{"compound": "SrSO4", "space_group": "P21/c", "method": "DFT-r2SCAN", "ρ [g/cm^3]": 3.82, "energy relative to competing phases [meV per atom]": -327, "crystal binding energy relative to isolated atoms [eV per atom]": 5.11, "experiment": "SrSO4 (phase not stated): density = 3.96 g/cm³ (orthorhombic)"}